DFT results

With PBEsol, we obtain for ordered Cd0.5Hg0.5S(11-20) surface (P3m1) (6.2 Å thick film) an average nearest-neighbor distance of 2.456 Å, a film thickness (nucleus to nucleus) of 4.418 Å and a shortest nearest-neighbor distance of 2.410 Å.
With PBEsol+DMFT, we obtain for LiRuO3 (C2/m) a largest local d moment surviving at long times in the paramagnet of 0.314 μB and a largest instantaneous d-shell moment m_inst of 1.703 μB.